ordered W₀.₅Mo₀.₅Se₂, 2D sheet, ε_biax = +1.6% in plane | DFT-PBE | mean distance to the nearest neighbour 2.554 Å | height between the outermost atoms 3.312 Å | shortest distance from Mo to its first shell of neighbours 2.554 Å | longest distance from Mo to its first shell of neighbours 2.560 Å
cubic Co₄MoTi (space group F-43m) | DFT-PBE | formation energy -0.11 eV per atom
tetragonal ordered Sc₀.₂₅In₀.₂₅Al₀.₅N (space group I-4), (001) plane strained biaxially by -1% | DFT-PBE | strain normal to the (001) plane 1.327 %
CsCl-type AgLi | PW91 (remark: doubtful) | mean Fermi velocity 9.980 10⁵ m/s
tetragonal CuAl₂ (space group P4/mmm) | DFT-r2SCAN | density of states within about 0.2 eV of the Fermi level 0.269 states/eV per atom | mean Fermi velocity 11.35 10⁵ m/s
trigonal Ti₃SrBa₂O₉ (space group P3m1), +2% strain along the [1-100] axis, no transverse cell relaxation | DFT-PBE | energy relative to the unstrained cell 3.317 meV/atom | uniaxial stress, positive in tension 4.277 GPa
RuAl2 (space group I4/mmm) | DFT-PBEsol (remark: without LO-TO splitting) | highest zone-center phonon frequency 451 cm⁻¹
rhombohedral ordered Na₀.₆Li₀.₄F (space group R-3m), +4.5% strain along the [0001] axis, no transverse cell relaxation | PET-MAD-S 1.6 (machine-learned potential) | energy relative to the unstrained cell 7.274 meV/atom | uniaxial stress, positive in tension 4.833 GPa